DFT results

r2SCAN+rVV10 gives CHF3 on fluorinated r-TiO2(110) with terminal and bridging F densities of 5.2 and 5.2 nm⁻² (0.87 intact molecules per nm²) (remark: the surface is metastable, as it has a lower form) an adsorbate net charge from Bader analysis of 0.00 e and a ΔE_vac on adsorption of -0.05 eV.

rev-vdW-DF2 predicts that C2H5(ads) on Ir(111) has a q_ads (Bader) of -0.06 e, a ΔWF on adsorption, 1.03 nm² per adsorbate of -0.39 eV and an upper end of the adsorbate's harmonic vibrational spectrum of 2985 cm⁻¹.

r2SCAN+rVV10 predicts that SiH2(NHtBu)2 adsorbed on bare Ru(0001) (0.63 intact molecules per nm²) (remark: at best metastable, as a reacted form is lower in r2SCAN+rVV10) has an adsorbate net charge from Bader analysis of 0.01 e and an adsorption-induced work function change of -0.79 eV.

rev-vdW-DF2 gives adsorbed H atom on CH2CHCH2-precovered Mo(110), CH2CHCH2 precoverage 2.7 × 10¹⁴ cm⁻² (simulation cell of 1.12 nm² in the surface plane) a q_ads (Bader) of -0.47 e, a work function change upon adsorption, ΔΦ of -0.01 eV and an upper end of the adsorbate's harmonic vibrational spectrum of 1120 cm⁻¹.

rev-vdW-DF2 gives Al(dmap)(CH3) adsorbed on Ni(111) (dmap: 1-dimethylamino-2-propoxide) a q_ads (Bader) of 0.63 e, a ΔWF on adsorption, 0.85 nm² per adsorbate of -1.88 eV and an upper end of the adsorbate's harmonic vibrational spectrum of 3061 cm⁻¹.

r2SCAN+rVV10 predicts that MgCp2 adsorbed on amorphous SiO2 with 4.1 OH per nm² (0.69 intact molecules per nm²) (remark: partly dissociated, with a bond stretched by over 18%; one small patch, and a learned potential made the glass; the surface is metastable, as it has a lower form) has an adsorbate net charge from Bader analysis of 0.16 e and a ΔE_vac on adsorption of 0.33 eV.

rev-vdW-DF2 gives CHCC adsorbed on Co/Si-terminated CoSi2(110) a q_ads (Bader) of -1.64 e, a ΔWF on adsorption, 1.21 nm² per adsorbate of -0.10 eV and an upper end of the adsorbate's harmonic vibrational spectrum of 3015 cm⁻¹.

r2SCAN+rVV10 gives SiMe3Cl adsorbed on bare AlN(10-10) (coverage 1.08 per nm², intact) (remark: at best metastable, as a reacted form is lower in r2SCAN+rVV10) an adsorbate net charge from Bader analysis of -0.05 e and a ΔE_vac on adsorption of -1.14 eV.

rev-vdW-DF2 predicts that cyclo-C(O)CCCHCHCHCHCH_ads at the Cu(111) surface has a q_ads (Bader) of -0.97 e, a ΔWF on adsorption, 0.9 nm² per adsorbate of -0.12 eV and an upper end of the adsorbate's harmonic vibrational spectrum of 3054 cm⁻¹.

r2SCAN+rVV10 predicts that ZrCp(NMe2)3 adsorbed on TiN(111), with a full layer of O in the places of the next N, and H on one O in three (0.62 intact molecules per nm²) (remark: an idealized termination; at best metastable, as a reacted form is lower in r2SCAN+rVV10) has an adsorbate net charge from Bader analysis of 0.03 e and an adsorption-induced work function change of -0.02 eV.

r2SCAN+rVV10 predicts that atomic Cl adsorbed on fluorinated bixbyite Y2O3(111), with 3.1 bridging F per nm² (coverage of 0.52 nm⁻²) (remark: a self-trapped state could be lower; the gap nearly closes, so it's sensitive to the cell and method) has an adsorbate net charge from Bader analysis of -0.81 e, a ΔE_vac on adsorption of 0.42 eV and an adsorbate magnetic moment, Hirshfeld spin analysis, magnitude of 0.00 Bohr magnetons.

rev-vdW-DF2 gives CCCC(ads) on Rh(211) a q_ads (Bader) of -1.04 e, a ΔWF on adsorption, 1.07 nm² per adsorbate of 0.12 eV and an upper end of the adsorbate's harmonic vibrational spectrum of 1139 cm⁻¹.

rev-vdW-DF2 gives CH3N(C)CH2CH2NCH2 adsorbed on Al/Ni-terminated NiAl(110) a q_ads (Bader) of -1.69 e, a ΔWF on adsorption, 0.94 nm² per adsorbate of -1.30 eV and an upper end of the adsorbate's harmonic vibrational spectrum of 3022 cm⁻¹.

rev-vdW-DF2 gives Ta(CH3OH)N adsorbed on N-terminated ε-TaN(10-11) a q_ads (Bader) of -0.41 e, a ΔWF on adsorption, 1.12 nm² per adsorbate of -0.68 eV and an upper end of the adsorbate's harmonic vibrational spectrum of 3196 cm⁻¹.

r2SCAN+rVV10 gives clean RuAl(110) with adsorbed H2S (1.00 intact molecules per nm²) (remark: at best metastable, as a reacted form is lower in r2SCAN+rVV10) an adsorbate net charge from Bader analysis of -0.10 e and an adsorption-induced work function change of -0.62 eV.

r2SCAN+rVV10 predicts that SiH3(NiPr2) adsorbed on Si(111), with one CH3 on each top Si atom (coverage 0.87 per nm², intact) has an adsorbate net charge from Bader analysis of -0.01 e and a ΔE_vac on adsorption of 0.36 eV.

r2SCAN+rVV10 gives HfCp(NMe2)3 adsorbed on fluorinated wurtzite ZnO(10-10), with 11.9 F per nm² (0.50 intact molecules per nm²) (remark: the surface is metastable, as it has a lower form; a bond of the surface opens) an adsorbate net charge from Bader analysis of 0.41 e and a ΔE_vac on adsorption of -1.37 eV.

rev-vdW-DF2 predicts that Al(acac) adsorbed on Co(0001) (acac: acetylacetonate) has a q_ads (Bader) of 0.90 e, a ΔWF on adsorption, 0.85 nm² per adsorbate of -1.50 eV and an upper end of the adsorbate's harmonic vibrational spectrum of 3119 cm⁻¹.

rev-vdW-DF2 gives NbH3 adsorbed on the Si-terminated NbSi2(10-12) surface (remark: the surface itself rearranges) a q_ads (Bader) of -0.34 e, a ΔWF on adsorption, 1.53 nm² per adsorbate of -0.28 eV and an upper end of the adsorbate's harmonic vibrational spectrum of 1293 cm⁻¹.

r2SCAN+rVV10 predicts that PCl3 adsorbed on bare W(110) (coverage 0.88 per nm², intact) (remark: at best metastable, as a reacted form is lower in r2SCAN+rVV10) has an adsorbate net charge from Bader analysis of -0.72 e and an adsorption-induced work function change of -0.18 eV.

r2SCAN+rVV10 predicts that atomic O adsorbed on fluorinated monoclinic HfO2(-111), with 18.3 F per nm² (coverage of 0.76 nm⁻²) (remark: the surface is metastable, as it has a lower form; a bond of the surface opens) has an adsorbate net charge from Bader analysis of -0.67 e, a ΔE_vac on adsorption of -0.20 eV and an adsorbate magnetic moment, Hirshfeld spin analysis, magnitude of 0.00 Bohr magnetons.

r2SCAN+rVV10 gives Ru(EtCp)2 adsorbed on bare RuO2(110) (coverage 0.85 per nm², intact) (remark: the slab's magnetism is unchecked; the slab's magnetism is probably much exaggerated) an adsorbate net charge from Bader analysis of 0.27 e, an adsorption-induced work function change of -1.20 eV and an adsorbate magnetic moment, Hirshfeld spin analysis, magnitude of 0.00 Bohr magnetons.

r2SCAN+rVV10 predicts that Te(tBu)2 adsorbed on hydroxylated α-Al2O3(0001), with 15.3 bridging OH per nm² (0.73 intact molecules per nm²) has an adsorbate net charge from Bader analysis of 0.05 e and a ΔE_vac on adsorption of -0.05 eV.

r2SCAN+rVV10 predicts that O2 adsorbed on bare hexagonal La2O3(0001) (coverage 0.83 per nm², intact) has an adsorbate net charge from Bader analysis of -0.02 e, a ΔE_vac on adsorption of -0.06 eV and an adsorbate magnetic moment, Hirshfeld spin analysis, magnitude of 1.97 Bohr magnetons.